Computed values

Compound & Space group & Case & Method & Remark & Result \\
\hline
Cu & Fm-3m & decohesion at a (111) layer of germanium atoms substituting for copper, 4.52 Ge atoms/nm² (1 per 4 primitive surface cells), charge-neutral supercell, cleaved between atomic layers 2.06 Å apart & r2SCAN & this method missed its lab check & change in the relaxed work of separation per Ge atom (its segregation energy from the crystal to the new surface, negative if it embrittles) -0.87 eV; relative change in the relaxed work of separation (from the pure crystal's) -20.1 % \\
Si & Fd-3m & cleavage through a sheet of Ge on Si sites in the (110) plane, 1.19 Ge per nm² or 1 per 4 primitive cells of the plane, neutral cell, cut between atomic planes 1.92 Å apart & r2SCAN+rVV10 on r2SCAN geometries & not checked against measurements & change in the relaxed work of separation per Ge atom (its segregation energy from the crystal to the new surface, negative if it embrittles) -0.30 eV; relative change in the relaxed work of separation (from the pure crystal's) -1.6 %; relaxed work of separation (both faces together) 3.67 J/m² \\